Calculated properties

NiWSe4 [P2/c], +1.5% uniaxial strain along [100] / WC / density of states within about 0.4 eV of the Fermi level 0.658 states/eV per atom